Ag2 Co1 S6 Ti2 (C2/m, no. 12)
functional: DFT (r2SCAN)
mean Bader charge (Ag): 0.42 e
mean Bader charge (Co): 0.83 e
mean Bader charge (Ti): 1.79 e
mean Bader charge (S): -0.87 e

In7GaO12 (C2/c)
functional: DFT (r2SCAN)
electrons per atom (filled shells, Ga 4p): 0.8
band centre from the valence band top (filled shells, Ga 4p): -2.99 eV
electrons per atom (filled shells, O 2p): 4.9
band centre from the valence band top (filled shells, O 2p): -2.00 eV

Sc8MnGa2 (Immm)
functional: DFT (r2SCAN)
states at the Fermi level: 0.56 per eV per atom

Br8 Cs1 Pa1 Tl2 (P2/m, no. 10)
functional: hybrid DFT (HSE06)
calculated least direct gap: 2.19 eV
calculated band gap with spin-orbit coupling: 1.97 eV
calculated least direct gap with spin-orbit coupling: 2.01 eV